DFT results

| Formula | Symmetry | Method | Onset of direct absorption at 1 per μm [eV] | Calculated onset above band gap [eV] | Onset of direct absorption at 10 per μm [eV] | Direct absorption at 589 nm [per μm] | Efficiency of an ideal solar cell 0.5 μm thick by direct absorption [%] |
|---|---|---|---|---|---|---|---|
| Li3Cr3SiO8 | R-3m | r2SCAN+U shifted to the HSE06 gap | 5.21 | 0.23 | 5.41 | 0.00 | 0.0 |
| KCa4(BO3)3 | Ama2 | r2SCAN shifted to the HSE06 gap | 7.20 | 0.71 | 7.85 | 0.00 | 0.0 |
| NaAgCO3 | C2/c | r2SCAN shifted to the HSE06 gap | 4.19 | 0.67 | 4.70 | 0.00 | 0.1 |
| Ca2BiVO6 | Cmc21 | r2SCAN shifted to the HSE06 gap | 4.22 | 0.01 | 5.09 | 0.00 | 0.0 |
| Ba2ScO3F | P4/nmm | r2SCAN shifted to the HSE06 gap | 5.74 | 0.74 | 6.05 | 0.00 | 0.0 |
| Ra3CdTa2O9 | P-3m1 | r2SCAN shifted to the HSE06 gap | 5.30 | 0.14 | 5.50 | 0.00 | 0.0 |
| SrAlSbO5 | C2/c | r2SCAN shifted to the HSE06 gap | 5.32 | 0.60 | 5.91 | 0.00 | 0.0 |
| FrTlF2 | C2/m | r2SCAN shifted to the HSE06 gap | 4.80 | 0.13 | 5.17 | 0.00 | 0.0 |
| C20H30N4O10 | P-1 | r2SCAN+rVV10 shifted to the HSE06 gap | 4.56 | 0.03 | 4.58 | 0.00 | 0.0 |
| ThB2O5 | C2/c | r2SCAN shifted to the HSE06 gap | 7.06 | 0.12 | 7.18 | 0.00 | 0.0 |
| AmO2F2 | R-3m | r2SCAN+rVV10 shifted to the HSE06 gap | 5.37 | 1.01 | 5.72 | 0.00 | 0.0 |
| C28H32N2O4S4 | P-1 | r2SCAN+rVV10 shifted to the HSE06 gap | 4.60 | 0.08 | 5.07 | 0.00 | 0.0 |